Calculated properties

When a shorted capacitor of polar (Pca21) HfO2 (001) between Mo(110) electrodes (8 cation planes thick, bcc Mo strained to fit the film, abrupt single-domain model, polarization counted from cubic fluorite, with 1/2 O added and 1/2 H added for each outermost cation at its top interface, polarized away from the top interface) is calculated with r²SCAN+rVV10 (remark: not checked against measurements; includes any change in the interface's reconstruction), the energy change from the stoichiometric interface (relative to O2 and H2 at 0 K, uncorrected) is -4.78 eV per OH added.
When an orthorhombic (Pca2_1) Hf0.5Zr0.5O2(001) ferroelectric capacitor with Ti-terminated TiN(111) electrodes at zero bias (8 cation planes thick, ordered alloy, rock-salt TiN strained to fit the film, abrupt single-domain model, polarization counted from cubic fluorite, with 1/2 O added and 1/2 H added for each outermost cation at its top interface, polarized away from the top interface) is calculated with PBEsol with a finer k-mesh on r²SCAN+rVV10 geometries (remark: not checked against measurements; the film became distorted at an interface; the reference film became distorted at an interface; includes any change in the interface's reconstruction), the energy change from the stoichiometric interface (relative to O2 and H2 at 0 K, uncorrected) is -5.56 eV per OH added.